DFT results

We ran r²SCAN on Nb2WMn (P4/mmm) and found that its average Nb Bader charge is 0.59 e, its average W Bader charge is -0.77 e and its average Mn Bader charge is -0.41 e.
We ran r²SCAN on Sc4Ru2Sn5 (P2/m) and found that its average Sc Bader charge is 1.48 e, its average Ru Bader charge is -1.54 e and its average Sn Bader charge is -0.57 e.
When spinel MgSc2Se4 (Fd-3m) is calculated with r²SCAN, the average Mg Bader charge is 1.66 e, the average Sc Bader charge is 1.83 e and the average Se Bader charge is -1.33 e.
We ran r²SCAN on Y3Rh6Si5 (Pmmn) and found that its average Y Bader charge is 1.77 e, its average Rh Bader charge is -1.10 e and its average Si Bader charge is 0.26 e.
We ran r²SCAN on Mg3Cu4Al2 (C2/m) and found that its average Mg Bader charge is 1.57 e, its average Cu Bader charge is -1.41 e and its average Al Bader charge is 0.47 e.
We ran r²SCAN on BiBO3 (P21/c) and found that its average Bi Bader charge is 2.05 e, its average B Bader charge is 2.41 e and its average O Bader charge is -1.49 e.
When K2MgPd3F12 (C2/m) is calculated with r²SCAN, the average K Bader charge is 0.94 e, the average Mg Bader charge is 1.80 e, the average Pd Bader charge is 1.52 e and the average F Bader charge is -0.69 e.
We ran r²SCAN on Ba2In2Ge (C2/m) and found that its average Ba Bader charge is 1.20 e, its average In Bader charge is -0.65 e and its average Ge Bader charge is -1.11 e.
We ran r²SCAN+rVV10 on MnInTiTe3 (P21/m) and found that its average Mn Bader charge is 0.81 e, its average In Bader charge is 0.57 e, its average Ti Bader charge is 1.42 e and its average Te Bader charge is -0.93 e.
When RaBeSiO4 (Cm) is calculated with r²SCAN, the average Ra Bader charge is 1.69 e, the average Be Bader charge is 1.77 e, the average Si Bader charge is 3.33 e and the average O Bader charge is -1.70 e.
When MgZr2Rh3 (P4/mmm) is calculated with r²SCAN, the average Mg Bader charge is 1.57 e, the average Zr Bader charge is 1.64 e and the average Rh Bader charge is -1.61 e.
When Fr3LiF4 (C2/m) is calculated with r²SCAN, the average Fr Bader charge is 0.91 e, the average Li Bader charge is 0.90 e and the average F Bader charge is -0.91 e.
We ran r²SCAN+U on KTi2F7 (P2/m) and found that its average K Bader charge is 0.92 e, its average Ti Bader charge is 2.23 e and its average F Bader charge is -0.77 e.
When C10H5ClF2N2OS (P-1) is calculated with r²SCAN+rVV10, the average C Bader charge is 0.40 e, the average H Bader charge is 0.19 e, the average O Bader charge is -1.19 e, the average N Bader charge is -1.32 e, the average S Bader charge is 0.41 e and the average Cl Bader charge is -0.20 e.
We ran r²SCAN on Pd4Au4Sn (I4/mmm) and found that its average Pd Bader charge is -0.04 e, its average Au Bader charge is -0.21 e and its average Sn Bader charge is 1.00 e.
We ran r²SCAN on CsRb3Os2O8 (P-3m1) and found that its average Cs Bader charge is 0.88 e, its average Rb Bader charge is 0.89 e, its average Os Bader charge is 2.30 e and its average O Bader charge is -1.02 e.
When Sr2PtGe2 (C2/m) is calculated with r²SCAN, the average Sr Bader charge is 1.35 e, the average Pt Bader charge is -1.35 e and the average Ge Bader charge is -0.67 e.
We ran r²SCAN on SrRh3Si2 (Imma) and found that its average Sr Bader charge is 1.38 e, its average Rh Bader charge is -0.85 e and its average Si Bader charge is 0.58 e.
When Cs2La2HfS6 (C2/m) is calculated with r²SCAN+rVV10, the average Cs Bader charge is 0.82 e, the average La Bader charge is 1.92 e, the average Hf Bader charge is 2.28 e and the average S Bader charge is -1.29 e.
We ran r²SCAN on YCo4B4 (P42/nmc) and found that its average Y Bader charge is 1.78 e, its average Co Bader charge is 0.00 e and its average B Bader charge is -0.44 e.
When Au6Ga2Sb (C2/m) is calculated with r²SCAN, the average Au Bader charge is -0.34 e, the average Ga Bader charge is 0.75 e and the average Sb Bader charge is 0.53 e.
When YNb2Ir2 (I4/mmm) is calculated with r²SCAN, the average Y Bader charge is 1.75 e, the average Nb Bader charge is 1.14 e and the average Ir Bader charge is -2.02 e.
When Nb7V (I4/mmm) is calculated with r²SCAN, the average Nb Bader charge is -0.03 e and the average V Bader charge is 0.23 e.
When Ti4Ga5Al (P4/m) is calculated with r²SCAN, the average Ti Bader charge is 0.99 e, the average Ga Bader charge is -0.85 e and the average Al Bader charge is 0.30 e.
We ran r²SCAN on Ti5NbC3 (C2/m) and found that its average Ti Bader charge is 1.29 e, its average Nb Bader charge is 0.55 e and its average C Bader charge is -2.33 e.
When LiInPaCl6 (P-31c) is calculated with r²SCAN+rVV10, the average Li Bader charge is 0.92 e, the average In Bader charge is 0.85 e, the average Pa Bader charge is 2.49 e and the average Cl Bader charge is -0.71 e.
When Ta2RhSe6 (C2/m) is calculated with r²SCAN+rVV10, the average Rh Bader charge is 0.22 e, the average Ta Bader charge is 1.83 e and the average Se Bader charge is -0.65 e.
We ran r²SCAN on Pu2Rh3As (R-3m) and found that its average Pu Bader charge is 1.17 e, its average Rh Bader charge is -0.66 e and its average As Bader charge is -0.37 e.
We ran r²SCAN+rVV10 on C18H12Cl3OP (P-1) and found that its average C Bader charge is -0.11 e, its average H Bader charge is 0.09 e, its average P Bader charge is 3.21 e, its average O Bader charge is -1.52 e and its average Cl Bader charge is -0.24 e.
We ran r²SCAN on NiCu5 (Amm2) and found that its average Ni Bader charge is -0.08 e and its average Cu Bader charge is 0.02 e.
When Y4Ag2In5 (P2/m) is calculated with r²SCAN, the average Y Bader charge is 1.56 e, the average Ag Bader charge is -1.13 e and the average In Bader charge is -0.80 e.
When Sc3ZrP4 (Cmmm) is calculated with r²SCAN, the average Sc Bader charge is 1.69 e, the average Zr Bader charge is 1.85 e and the average P Bader charge is -1.73 e.